{"compound": "AlMe3 adsorbed on bare α-Al2O3(0001)", "system": "coverage 0.73 per nm², reacted: split into AlCH3 (on O) and 2 × CH3 (on Al), 2 Al-C bonds opened", "method": "RPBE-D3//r2SCAN+rVV10", "remark": "not checked against measurements; counts from the monomer, though the vapour can be largely dimers; other products may be lower", "reactive adsorption energy from the gas (negative if exothermic) [eV]": -4.04}
{"compound": "ethanethiol/Ni(111) adsorption system with a bare substrate surface", "system": "undissociated, 1.20 molecules/nm²", "method": "rev-vdW-DF2", "remark": "at best metastable, as a reacted form is lower in r2SCAN+rVV10", "d_min(S_ads-Ni_surf) [angstrom]": 2.15}
{"compound": "F on O's site in amorphous In-Ga oxide (In:Ga = 1:2)", "system": "at an O site originally bonded to Ga at 1.85 Å, In at 2.12 Å, In at 2.19 Å, Ga at 2.21 Å, Fermi level at the conduction band minimum, against ½F2 and ½O2", "method": "DD-PBE0", "remark": "a learned potential made the glass; not checked against measurements; one site in one model; the ion has left its site, so it's more like an interstitial near a neutral vacancy", "formation energy of the defect in the -1 charge state [eV]": 0.49}
{"compound": "a-SiO2 (4.1 OH/nm²)", "system": "reaction O-H* + SiH3(NiPr2) → O-SiH3* + HNiPr2 (SiH3(NiPr2) = (diisopropylamino)silane), 1.45 nm² periodic slab model", "method": "optB88-vdW//r2SCAN+rVV10", "remark": "not checked against measurements; one patch of a glass that a learned potential made; the reference surface relaxed to a lower form; the slab has a lower form", "reaction energy from the separated reactants to the adsorbed products [eV]": -1.37, "overall reaction energy, separated reactants to separated products [eV]": -0.70, "desorption energy of the gaseous by-product [eV]": 0.67}
{"compound": "amorphous gallium zinc oxide with an atomic Ga:Zn ratio of 1:1", "system": "Ga atom (bonded to 4 O; 3.88 Å from the defect) at interstitial H (charge -1; as H on metal; nearest metals Zn at 1.7 Å, Zn at 1.9 Å, Zn at 2.3 Å, Zn at 2.8 Å and Zn at 3.0 Å)", "method": "LAK on r2SCAN geometries", "remark": "such values missed their lab check; a learned potential made the glass; usually not the lowest form at this charge; includes a lasting rearrangement of the glass", "quadrupole interaction constant C_Q of the ⁷¹Ga nucleus [MHz]": -19.0}
{"compound": "Ru(0001) (clean surface)", "system": "bis(diethylamino)silane adsorbed on a full inhibitor layer of aniline (bound by aniline → C6H6N* + ½ H2; 1.9 per nm²), 1.57 nm² periodic slab model", "method": "r2SCAN+rVV10", "remark": "not checked against measurements", "molecular adsorption energy (negative if bound) [eV]": -2.42}
{"compound": "SiC_ad → C_ad + Si_ad on the (321) surface of Mo", "method": "harmonic transition-state theory on r2SCAN+rVV10//rev-vdW-DF2", "remark": "the same calculation in rev-vdW-DF2 missed its lab check on barriers", "lg(k_fwd/s⁻¹) at 200 °C": 4.8, "lg(k_fwd/s⁻¹) at 300 °C": 6.2, "lg(k_fwd/s⁻¹) at 400 °C": 7.2, "log10 of the reverse rate coefficient in s⁻¹ per surface site at 300 °C, for unit coverages of the reacting species": 6.4}
{"compound": "aqueous conversion of [Si(C2O4)2(H2O)2] (octahedral, singlet, ligand bound by 4 carboxyl O) to [Si(C2HO4)(C2O4)(OH)(H2O)2] (octahedral, singlet, ligand bound by 3 carboxyl O, protonated at carboxyl O)", "system": "balanced by liquid water; ligand, in any protonation state: oxalate", "method": "ωB97M-V/SMD//B3LYP-D4 with no outer waters", "remark": "not checked against measurements", "Gibbs energy change under standard-state conditions at 25 °C [kJ/mol]": 19.5}
{"compound": "HfN", "space_group": "Fm-3m", "system": "Zn on N's site, rich limits set by the pure elements or spontaneous vacancies, ignoring other compounds", "method": "r2SCAN", "remark": "not checked against measurements", "dissolution energy of Zn from bulk Zn (Hf-rich) [eV]": 3.52, "dissolution energy of Zn from bulk Zn (N-rich) [eV]": 4.41}
{"compound": "gaseous Si(vinyl)F2", "system": "name: difluoro(vinyl)silicon", "method": "ωB97X-D3(BJ)", "zero-point energy [eV]": 1.323, "lowest harmonic vibrational wavenumber [cm-1]": 107, "highest ν_harm [cm-1]": 3237}
{"compound": "layer of adsorbed C atoms on Si/Ti-terminated C54 TiSi2(131) (lattice parameters a < b < c)", "system": "periodic surface cell of 1.11 square nanometres", "method": "optB88-vdW//rev-vdW-DF2", "remark": "not checked against measurements; the surface itself rearranges; lies above a mixture of thinner and denser layers in rev-vdW-DF2", "E_f per adsorbate at 3.6 nm⁻² (average, referenced to CH4(g) and H2(g)) [eV]": 1.83}
{"compound": "two-atom system of uncharged Mg and Os in free space", "system": "lowest state found, E(AB) − E(A) − E(B)", "method": "scalar-relativistic Hartree-Fock", "remark": "not checked against measurements", "V(r = 0.25 Å) [eV]": 8635.8, "V(r = 0.3 Å) [eV]": 5494.9, "V(r = 0.35 Å) [eV]": 3678.8, "V(r = 0.4 Å) [eV]": 2564.8, "V(r = 0.45 Å) [eV]": 1835.5, "V(r = 0.5 Å) [eV]": 1331.6}
{"compound": "amorphous indium zinc oxide (1:2 In:Zn) with one O replaced by N", "system": "O site, originally CN = 4 with r(O–Zn) = 1.96, 2.03 Å and r(O–In) = 2.06, 2.46 Å, E_C − E_F = 0, w.r.t. ½N2 and ½O2", "method": "HSE06 (relaxed in HSE06)", "remark": "a learned potential made the glass; not checked against measurements, and a related check on crystals missed; one site in one model", "formation energy of the defect in the 0 charge state [eV]": 4.55, "formation energy of the defect in the -1 charge state [eV]": 3.86}
{"compound": "I atom loss from gaseous GaHI2 to form GaHI", "method": "r2SCAN-D4//ωB97X-D3(BJ)", "remark": "not checked against measurements", "BDE(0 K) [eV]": 2.99}
{"compound": "single Hf adatom on a free-standing pristine 1H-WS2 monolayer", "method": "rev-vdW-DF2 on r2SCAN+rVV10 geometries", "remark": "the same calculation in r2SCAN+rVV10 missed its lab check; a lower state that displaces an atom of the sheet isn't counted", "E_b at the lowest-energy site, relative to the free atom (positive = bound) [eV]": 2.02}
{"compound": "organosilicate glass (SiCOH) with one methyl group to each Si (modelled as Si22C22O33H66)", "system": "one N2 molecule, at one cell's bottleneck, centred 1.94 Å from the nearest atom of the undisturbed glass, closest contact N to H 2.44 Å", "method": "r2SCAN on r2SCAN+rVV10 geometries", "remark": "not checked against measurements; the glass is a bond-switching model; what the saddle joins is unconfirmed; a lower path may be missing; the top is approximate, as no saddle converged", "overall permeation barrier along the optimal minimum-energy path (MEP) through the glass, referenced to the isolated gas species [eV]": 0.42, "E_a for diffusion (highest transition state on the easiest route through the glass vs. the most stable site) [eV]": 0.43}
{"compound": "amorphous SiOCN with 11% H (modelled as Si40O40N18C10H14)", "system": "reaction Si-N + HCl → Si-Cl + H-N of one molecule with one Si-N bond, at one 1.74 Å bond picked as typical, with the attacked Si bonded to 3 O and 1 N, and the leaving N to 1 H and 2 Si at angles of 107° and 139° to the bond", "method": "rev-vdW-DF2 on r2SCAN+rVV10 geometries", "remark": "the same calculation in r2SCAN+rVV10 missed its lab check on reaction energies; the glass is a bond-switching model; the attacked bond doesn't fully break", "reaction energy ΔE referenced to the isolated molecule and the bare glass, negative if favorable [eV]": 0.79}
{"compound": "a-HfO2 (6.7 OH/nm²)", "system": "Cl atom (bonded to Mo; accepting an H bond from O) of intact adsorbed MoOCl4, surface coverage 0.84 nm⁻²", "method": "PBEsol ΔSCF on r2SCAN+rVV10 geometries", "remark": "not checked against measurements; one small patch, and a learned potential made the glass; at best metastable, as a reacted form is lower; a bond of the surface opens", "E_B(Cl 2p3/2) − E_B(Cl 2p3/2, Cl bonded to Mo in MoOCl4 gas) [eV]": -3.11}
{"compound": "substrate-free film of 19 cation planes cut parallel to (210) from a halite-type MgO crystal (Fm-3m)", "system": "zero adsorbate coverage", "method": "r2SCAN+rVV10", "remark": "this method missed its lab check", "interlayer relaxation between cation layers 1 and 2 relative to the bulk (numbered from the surface, averaged over both faces) [%]": 2.1, "interlayer relaxation between cation layers 2 and 3 relative to the bulk (numbered from the surface, averaged over both faces) [%]": -21.9, "interlayer relaxation between cation layers 3 and 4 relative to the bulk (numbered from the surface, averaged over both faces) [%]": 15.8, "interlayer relaxation between cation layers 4 and 5 relative to the bulk (numbered from the surface, averaged over both faces) [%]": -2.9, "interlayer relaxation between cation layers 5 and 6 relative to the bulk (numbered from the surface, averaged over both faces) [%]": -0.7, "interlayer relaxation between cation layers 6 and 7 relative to the bulk (numbered from the surface, averaged over both faces) [%]": 0.7}
{"compound": "perovskite phase of CaTiO3", "system": "(001)-oriented film under 0% biaxial strain, Pnma phase, pseudocubic axes with a ≤ b, single domain, constant strain, T = 0 K", "method": "PBEsol", "remark": "the same calculation in r2SCAN+rVV10 missed its lab check; a very soft mode makes the permittivity uncertain normal to the film; functionals disagree over twofold along one direction; r2SCAN+rVV10 overestimates undoped CaTiO3's permittivity", "mean zero-frequency dielectric permittivity ε(0)": 1100, "static ε_r perpendicular to the film surface": 1360, "static relative permittivity along the a axis": 890, "static permittivity ε_b": 1060, "static permittivity ε_c": 1350}
{"compound": "bare W(110)", "system": "C atom (in C8H8O2Ru; bonded to H, 2 C and Ru; one of 4 alike) of reacted tricarbonyl(1,3-cyclohexadiene)ruthenium (split into C8H8O2Ru (on W) and CO (on W)), coverage 0.88 per nm²", "method": "RPBE ΔSCF on r2SCAN+rVV10 geometries", "remark": "its lab check passed, but had no case like this; other products may be lower", "carbon 1s electron binding energy below the Fermi level after calibration against a single experimental peak [eV]": 283.72}
{"compound": "amorphous In-Ga-Zn-O (In:Ga:Zn = 10:1:1)", "system": "O atom (neighbours In at 2.10 Å (which has 6 O), In at 2.19 Å (6 O), In at 2.26 Å (6 O), In at 2.37 Å (6 O)), quenched, defect-free, sample ID 1, 1 eV broadening applied, energy calibrant: measured ZnO peak", "method": "LAK with a full core hole on r2SCAN geometries", "remark": "not checked against measurements; a learned potential made the glass", "O K-edge absorption cross section at the 1st of 2 peaks [Mb]": 0.98, "maximum cross-section σ_max of O K-edge absorption peak 2 of 2 [Mb]": 0.84}
{"compound": "4H-SiC", "space_group": "P63mc", "system": "Si on C's site next to interstitial O, 4H polytype, charge 0, C1 symmetry, local vibrational mode: the 3rd highest of 3 found about its light atoms, an asymmetric Si-Si-Si stretch, in a phonon gap", "method": "PBEsol at r2SCAN's lattice", "remark": "its lab check passed, but had no case like this; the structure changed as it relaxed", "harmonic frequency ω [cm-1]": 643}
{"compound": "ZnInGaO4 (indium gallium zinc oxide)", "space_group": "R3m, no. 160", "system": "W dopant on a Zn site (W_Zn), ordered model, q = +4, n_def = 1×10²⁰ cm⁻³, without phonon-carrier scattering", "method": "r2SCAN + T-matrix and Boltzmann transport", "remark": "this method missed its lab check on dopants that give free carriers; the defect's scattering is probably a little low; the real, disordered material conducts heat much less well", "phonon thermal conductivity normal to the c-axis at room temperature [W m⁻¹ K⁻¹]": 16.1, "κ_ph(300 K) along c [W m⁻¹ K⁻¹]": 13.2}